CoNiFeCu (Pmm2), +3% biaxial strain in the (001) plane, other dimensions held / DFT-PBEsol / mean distance to the nearest neighbour 2.509 Å / shortest distance from Cu to its first shell of neighbours 2.505 Å / longest distance from Cu to its first shell of neighbours 2.549 Å
Sn2Ca2SeS3 (I4/mmm) / DFT (LDA) (remark: doubtful: it includes the strain energy of another functional's geometry) / formation energy -1.37 eV per atom
SnCd6S3Se4 (Cm), +2% biaxial strain in the (001) plane / BLYP / density of states within about 0.4 eV of the Fermi level 0.079 states/eV per atom
alpha-CsReO4 (I41/amd) / mBJ / calculated band gap 5.00 eV
NbMoCN (C2/m) / DFT-PBEsol / density of states within about 0.2 eV of the Fermi level 0.453 states/eV per atom
layered perovskite strontium pyroniobate (Cmc2_1), -2.4% uniaxial strain along [001] / DFT-PBEsol (remark: doubtful) / hole mass (harmonic mean over directions) 2.493 m_e
Lu2IrCo (P4/mmm), at 2.5 GPa / DFT-r2SCAN / change in volume -1.846 %
Lu2AsSb (R-3m), on the lattice of Y2AsSb / DFT-r2SCAN / mean distance to the nearest neighbour 2.975 Å / mean distance from the Lu site to its 6 nearest neighbours 3.010 Å
ScO2 (scandium dioxide) (C2/m), +1.2% biaxial strain in the (001) plane / HSE12 / calculated band gap 5.79 eV
ordered In0.625Ga0.375As (C2/m) / DFT (LDA) / volume 21.0 Å³ per atom
NiFeCu2Zr8 (P422), +3.6% shear strain between [001] and [110] / SevenNet-l3i5 (machine-learned potential) / energy relative to the unstrained cell 1.229 meV/atom / shear stress 0.582 GPa
rock-salt yttrium mononitride (Fm-3m), +1% uniaxial strain along [001] / DFT-PBEsol (remark: doubtful: the gap is so narrow that the bands may be crossed or inverted) / calculated band gap 0.06 eV [expt.: unstrained YN (Fm-3m): band gap 1.5 eV]
CaSiOSe2 (P212121) / DFT-PBEsol / calculated smallest direct gap 3.101 eV
GaCoFeZr (F-43m) / PET-OMat-S (machine-learned potential) / lowest optical phonon at the zone centre (negative if imaginary) 195.1 cm⁻¹
Zn3Ru3Sc6BC2 (C2/m) / DFT-r2SCAN / density 5.476 g/cm³ / mean distance to the nearest neighbour 2.272 Å / lattice constant a 10.09 Å / lattice constant b 6.461 Å / lattice constant c 7.556 Å / β of the conventional cell 98.37 °
RuTiZrCa3O9 (Amm2) / DFT-PBEsol (remark: doubtful) / volume 12.1 Å³ per atom